With r²SCAN, we obtain for monoclinic HfSnZrTiS8 in P2/m a mean density of states in a window of roughly ±0.4 eV centred on E_F of 0.076 states/eV per atom.
Calculations on cubic AlIn3 in Pm-3m with PBEsol (remark: doubtful) yield a mean density of states in a window of roughly ±0.4 eV centred on E_F of 0.482 states/eV per atom.
With PBEsol, we obtain for Ta2V3Mn in R-3m a mean density of states in a window of roughly ±0.4 eV centred on E_F of 0.607 states/eV per atom.
Calculations on molybdenum-site antimony in hexagonal NbMoS2Se2 in P-6m2 (1 out of 4) with r²SCAN+rVV10 (remark: doubtful: the cells may differ in a second way, such as a distortion that only some of them made, so their differences needn't come from the stated change) yield a mean density of states in a window of roughly ±0.4 eV centred on E_F of 0.506 states/eV per atom.
With PBE+D3, we obtain for C substituting for N in Al2NP in R-3m (14.3% C) a mean density of states in a window of roughly ±0.4 eV centred on E_F of 0.172 states/eV per atom.
With WC, we obtain for cubic InMo in Pm-3m a mean density of states in a window of roughly ±0.4 eV centred on E_F of 1.180 states/eV per atom, an intraband plasma frequency ω_p (isotropic average) of 6.055 eV and a (ρλ)_avg over directions of 7.320 10⁻¹⁶ Ω m².
With PBEsol, we obtain for tetragonal PaIr3 in P4/mmm (+2.4% biaxial strain in the (001) plane) a mean density of states in a window of roughly ±0.4 eV centred on E_F of 0.562 states/eV per atom.
With PBE, we obtain for monoclinic Nb2WMo in P2/m a mean density of states in a window of roughly ±0.4 eV centred on E_F of 0.693 states/eV per atom.
With r²SCAN, we obtain for a neutral interstitial lithium atom in trigonal Si2CGe in P3m1 (32-atom simulation cell) a mean density of states in a window of roughly ±0.4 eV centred on E_F of 0.175 states/eV per atom.
With PBEsol, we obtain for a neutral interstitial hydrogen atom in trigonal Y3Si2I in P-3m1 (24-atom simulation cell) a mean density of states in a window of roughly ±0.4 eV centred on E_F of 0.303 states/eV per atom.
With PBE+D3, we obtain for a sheet of PbSi3C3Sn (remark: doubtful) a mean density of states in a window of roughly ±0.4 eV centred on E_F of 0.213 states/eV per atom.
With PBEsol, we obtain for germanium-site gallium in rhombohedral Sn2GeSi in R-3m (12.5% Ga doping) a mean density of states in a window of roughly ±0.4 eV centred on E_F of 0.144 states/eV per atom.